Simulation summary

a free-standing (101) film of 16 cation layers cut from polar orthorhombic (Pca21) HfO2, polar axis c, bare, faces named by its polarization as cut | r2SCAN+rVV10 (remark: not checked against measurements) | energy of the crystal that it was cut from relative to the bulk monoclinic (P21/c) phase 44.8 meV per cation
unsupported 5-cation-layer (111) slab cleaved from ferroelectric o-ZrO2 (Pca21), polar c axis, coverage of 2 H2O per 46 Å² on each face | PBEsol on r2SCAN+rVV10 geometries (remark: not checked against measurements) | energy of the crystal that it was cut from relative to the bulk monoclinic (P21/c) phase 52.3 meV per cation
unsupported 3-cation-layer (010) slab cleaved from ferroelectric o-Hf0.5Zr0.5O2 (Pca21), polar c axis, layer-by-layer Hf/Zr ordering, no adsorbates | r2SCAN+rVV10 (remark: not checked against measurements) | energy of the crystal that it was cut from relative to the bulk monoclinic (P21/c) phase 38.7 meV per cation